Calculated properties

Al2PSb (P-4m2), neutral Al-on-Sb antisite, 32-atom cell | mBJ | calculated widest DOS gap near the Fermi level E_F 0.341 eV | calculated occupied-unoccupied gap 0.341 eV
CdZnTe2 (P3m1), substitutional Li on the Cd site, doped with 11.1% lithium and biaxially strained by -0.5% in the (0001) plane | HSE06 | calculated widest DOS gap near the Fermi level E_F 1.342 eV | calculated occupied-unoccupied gap 0.000 eV | net spin magnetic moment per cell 1 μ_B | maximum local spin moment 0.070 μ_B
Hf2S3Se (P3m1), neutral Se vacancy, supercell of 24 atoms | PBE (remark: doubtful: the moment doesn't fit the electron count, so bands are partly filled on this k-mesh) | calculated widest DOS gap near the Fermi level E_F 0.438 eV | calculated occupied-unoccupied gap 0.000 eV
Cs2TiF6 (P-3m1) | PBEsol+U | calculated widest DOS gap near the Fermi level E_F 5.623 eV | calculated occupied-unoccupied gap 5.623 eV
W4S7Te (P3m1) | LDA | calculated widest DOS gap near the Fermi level E_F 0.305 eV | calculated occupied-unoccupied gap 0.305 eV
SiGe (P3m1) | HSE06 | calculated widest DOS gap near the Fermi level E_F 1.161 eV | calculated occupied-unoccupied gap 1.161 eV [experiment: Si0.5Ge0.5 (alloy, amorphous): optical gap 1.45 eV (film, hydrogenated a-Si,Ge:H, about 50 at.% Ge, glow discharge, Tauc plot)]
zinc-blende HfC, neutral Cu interstitial, supercell of 32 atoms | AM05 | calculated widest DOS gap near the Fermi level E_F 0.290 eV | calculated occupied-unoccupied gap 0.000 eV
HfTiO4 (P-421m), substitutional Pd on the Hf site, 1/4 substitution | WC | calculated widest DOS gap near the Fermi level E_F 0.803 eV | calculated occupied-unoccupied gap 0.803 eV [experiment: HfTiO4 (orthorhombic, Pbcn): optical gap 3.42 eV (film, annealed, indirect allowed transition, XPS Hf:Ti 0.38:0.62, optical absorption)]
GeSi9 (Cm), substitutional In on the Si site (site 3 of 9), 1/27 substitution | GFN1-xTB (tight binding) | calculated widest DOS gap near the Fermi level E_F 0.504 eV | calculated occupied-unoccupied gap 0.000 eV
AlTaO4 (C2/m) | HSE06@PBE | calculated widest DOS gap near the Fermi level E_F 6.037 eV | calculated occupied-unoccupied gap 6.037 eV
Mo2S2SeTe (P3m1), neutral Mo antisite on the Se site, supercell of 24 atoms | PBE0 | calculated widest DOS gap near the Fermi level E_F 1.329 eV | calculated occupied-unoccupied gap 1.329 eV | net spin magnetic moment per cell 2 μ_B | maximum local spin moment 2.267 μ_B
trigonal Se (P3221), neutral Se interstitial, 27-atom cell | HSE06 | calculated widest DOS gap near the Fermi level E_F 0.604 eV | calculated occupied-unoccupied gap 0.604 eV [experiment: undoped Se (P3121): band gap 1.79 eV]